Formula  Symmetry  Case  Theory  Vacuum work function [eV]
Ir2ZnB2  I4/mmm  (103) surface plane, top layer B, then Ir  DFT-r2SCAN  4.4